ωB97M(2)//PBE0-D3(BJ) gives the gas-phase reaction NbCl4(NiPr2) → NbCl4 + NiPr2 (remark: not checked against measurements) a bond dissociation enthalpy at 298 K of 262.3 kJ mol⁻¹. r²SCAN predicts that an O atom (bonded to 2 In and 1 Ga at 1.87 to 2.20 Å) in amorphous 2:3:1 indium-gallium-zinc oxide (quenched sample no. 1, free of defects) (remark: such values missed their lab check; a learned potential made the glass) has a ¹⁷O quadrupolar coupling constant C_Q of 5.31 MHz and a quadrupolar asymmetry parameter η_Q of 0.29.